## ZrO₂ [No. 61]
TPSS results
remark: doubtful: it includes the strain energy of another functional's geometry
formation energy: -3.46 eV per atom
expt.: ZrO2 (monoclinic, P21/c): formation enthalpy -1100.6 kJ/mol (298 K)

## InGa2TiP4 [P-42m]
DFT-r2SCAN results
formation energy: -0.44 eV per atom

## Ni₃Cu₅ [No. 99]
SevenNet-l3i5 (machine-learned potential) results
formation energy: 0.00 eV per atom

## YIrSi₃ [No. 107]
DFT (LDA) results
remark: doubtful: it includes the strain energy of another functional's geometry
formation energy: -0.85 eV per atom

## GeSi₁₀C₃ [No. 160]
OFR2 results
remark: doubtful: it includes the strain energy of another functional's geometry
formation energy: 0.57 eV per atom

## CdSn₃TeSe₃ [No. 38]
PET-MAD-S 1.6 (machine-learned potential) results
formation energy: -0.42 eV per atom

## Fe₂PtNiSi₄ [No. 38]
OFR2 results
remark: doubtful: it includes the strain energy of another functional's geometry
formation energy: -0.35 eV per atom

## PbSrPBr [R3m]
r²SCAN+rVV10 results
formation energy: -1.35 eV per atom